{"formula": "unsupported (100)-oriented slab of 6 cation layers from the P42/mnm body-centred tetragonal polymorph of ZnO", "case": "2×1 slab supercell, top and bottom each binding 2 H2O per 36 Å² cell, (hkl) in the 5.5 × 5.5 × 3.3 Å setting", "xc": "r2SCAN on r2SCAN+rVV10 geometries", "remark": "not checked against measurements", "energy relative to the bulk wurtzite (P63mc) phase and free H2O at 0 K [meV per cation]": 40.1, "energy of the crystal that it was cut from relative to the bulk wurtzite (P63mc) phase [meV per cation]": 65.5}